Calculated properties

Calculations on a 5-layer stack of InSe in AbbA CaaC BccB CaaC AbbA stacking (sites lettered from the bottom, anions in capitals) with r2SCAN+rVV10 (remark: not checked against measurements) yield an E_CBM at Γ w.r.t. the vacuum above the top surface of -4.571 eV, a fraction of the CBM state localized on layer 1 from the bottom of 15 %, a fraction of the CBM state localized on layer 2 from the bottom of 23 %, a fraction of the CBM state localized on layer 3 from the bottom of 25 %, a fraction of the CBM state localized on layer 4 from the bottom of 23 % and a fraction of the CBM state localized on layer 5 from the bottom of 15 %.